r²SCAN+rVV10 predicts that a shorted capacitor of polar (Pca21) Hf0.5Zr0.5O2 (001) on Ti-ended TiN(111) and under Mo(110) (8 cation planes thick, ordered alloy, rock-salt TiN and bcc Mo strained to fit the film, abrupt single-domain model, polarization counted from cubic fluorite, polarized away from the top interface, at the interface that the polarization points away from) (remark: not checked against measurements; the film became distorted at an interface) has a number of contacts per unit area between film O and electrode Mo atoms of 18.9 per nm², a d$_{min}$(O_film–Mo_electrode) of 2.08 angstrom, a mean contact distance between the film's oxygen and the electrode's molybdenum atoms of 2.19 angstrom, a number of contacts per unit area between film Zr and electrode Mo atoms of 13.9 per nm², a d$_{min}$(Zr_film–Mo_electrode) of 2.93 angstrom and a mean contact distance between the film's zirconium and the electrode's molybdenum atoms of 3.37 angstrom.

r²SCAN+rVV10 gives a short-circuited Mo(110)/ZrO$_2$(001)/Mo(110) capacitor with a polar Pca2_1 film (8 cation planes thick, bcc Mo strained to fit the film, abrupt single-domain model, polarization counted from cubic fluorite, with 1/2 O removed for each outermost cation at its top interface, polarized away from the top interface, at the interface that the polarization points toward) (remark: not checked against measurements; the film reconstructed here) a number of contacts per unit area between film O and electrode Mo atoms of 12.5 per nm², a d$_{min}$(O_film–Mo_electrode) of 2.09 angstrom, a mean contact distance between the film's oxygen and the electrode's molybdenum atoms of 2.18 angstrom, a number of contacts per unit area between film Zr and electrode Mo atoms of 27.5 per nm², a d$_{min}$(Zr_film–Mo_electrode) of 2.79 angstrom and a mean contact distance between the film's zirconium and the electrode's molybdenum atoms of 3.21 angstrom.

r²SCAN+rVV10 gives a short-circuited Mo(110)/HfO$_2$(001)/Mo(110) capacitor with a polar Pca2_1 film (8 cation planes thick, bcc Mo strained to fit the film, abrupt single-domain model, polarization counted from cubic fluorite, with 1 O added for each outermost cation at its top interface, polarized away from the top interface, at the interface that the polarization points toward) (remark: not checked against measurements) a number of contacts per unit area between film O and electrode Mo atoms of 8.9 per nm², a d$_{min}$(O_film–Mo_electrode) of 2.06 angstrom, a mean contact distance between the film's oxygen and the electrode's molybdenum atoms of 2.13 angstrom, a number of contacts per unit area between film Hf and electrode Mo atoms of 28.0 per nm², a d$_{min}$(Hf_film–Mo_electrode) of 2.83 angstrom and a mean contact distance between the film's hafnium and the electrode's molybdenum atoms of 3.24 angstrom.